Calculated properties

Calculations on orthorhombic ZrCu2 in Cmcm, no. 63 with MACE-MPA-0 (machine-learned potential) (remark: without LO-TO splitting) yield a highest-frequency Γ mode without LO–TO splitting of 177 cm^-1.

With SevenNet-l3i5 (machine-learned potential), we obtain for Ga2Hf2O7 in C2/m (remark: without LO-TO splitting) a highest-frequency Γ mode without LO–TO splitting of 760 cm^-1.

Calculations on stannite Ag2CdGeSe4 in I-42m, no. 121 with PET-OMAD-S (machine-learned potential) (remark: without LO-TO splitting) yield a highest-frequency Γ mode without LO–TO splitting of 259 cm^-1.

With GGA-PBEsol, we obtain for rhombohedral Zr2ZnN in R-3m, no. 166 (remark: without LO-TO splitting) a highest-frequency Γ mode without LO–TO splitting of 525 cm^-1.